Crystal  Symmetry  Case  Theory  Result
Hf3Zr  Pmm2  -2.4% biaxial strain in the (010) plane  PET-OMat-S (machine-learned potential)  strain energy 16.75 meV per atom; average of the two in-plane principal stresses (tension taken as positive) -5.020 GPa
Ga8TeSe7  P3m1  -2.4% biaxial strain in the (0001) plane, other dimensions held  PET-OMat-S+D3(BJ) (machine-learned potential)  strain energy 10.57 meV per atom; average of the two in-plane principal stresses (tension taken as positive) -2.957 GPa
tellurium-I  -  +2.25% shear strain between [1-100] and [11-20]  PBE+D3(BJ)  strain energy 1.084 meV per atom; shear stress component 0.482 GPa
15R-zinc sulfide  R3m  -3% biaxial strain in the (0001) plane  PET-OMAD-S (machine-learned potential)  strain energy 17.73 meV per atom; average of the two in-plane principal stresses (tension taken as positive) -5.030 GPa
Hf2Mo2CN3  P-6m2  +3% uniaxial strain along [11-20], other dimensions held  PET-MAD-S 1.6 (machine-learned potential)  strain energy 13.48 meV per atom; axial stress under uniaxial loading (tensile positive) 12.38 GPa
Mo2Se2TeS  -  ultrathin sheet, +3% biaxial strain in its plane  CHGNet 0.3.0 (machine-learned potential)  strain energy 7.036 meV per atom; mean normal membrane stress (tension positive) 0.847 N/m
Zr2TiC  P63/mmc  +1.6% biaxial strain in the (0001) plane, other dimensions held  PET-OMat-S (machine-learned potential)  strain energy 8.427 meV per atom; average of the two in-plane principal stresses (tension taken as positive) 4.698 GPa
GeSi2N4  R3m  +1.5% uniaxial strain along [0001]  PET-OMat-S (machine-learned potential)  strain energy 3.796 meV per atom; axial stress under uniaxial loading (tensile positive) 9.009 GPa